orthorhombic Hf4Zr2AlAs2 (space group Amm2) | r2SCAN | mean distance from Hf to its 11 nearest neighbours: 3.071 Å
orthorhombic Hf5ZrAlAs2 (space group Amm2) | r2SCAN | mean distance from Hf to its 11 nearest neighbours: 3.053 Å